Calculated properties

At the rev-vdW-DF2 level, Mo2WRu3Ni6 (C2/m) (-1.2% biaxial strain in the (001) plane) shows a density of states within about 0.4 eV of the Fermi energy of 0.869 states/eV per atom.
At the PET-OMAD-S (machine-learned potential) level, Ca3Zn2Ga (P4/mmm) (remark: without LO-TO splitting) shows an ω_max(Γ) of 179 cm^-1.